An In atom (with a share of the trapped electrons; neighbours O at 2.09, 2.11, 2.22 and 2.33 Å; nearest metal In at 2.86 Å; 2.14 Å from the defect) at an O vacancy (charge 0; the missing O was bonded to 3 In; nearest metals In at 1.9 Å, In at 2.1 Å, In at 2.4 Å, Ga at 3.3 Å and Ga at 3.6 Å) in reduced-density amorphous InGaZnO4 (ρ = 4.75 g cm⁻³) was studied in DFT-r2SCAN (remark: not checked against measurements; a learned potential made the glass; with the core hole its sign may differ), where its In 1s XPS binding energy shift (initial-state approximation) referenced to the mean of all In sites in the defect-free film equals 0.42 eV and its initial-state contribution to the In 1s binding energy shift, referenced to the same atom with no defect present equals 0.61 eV.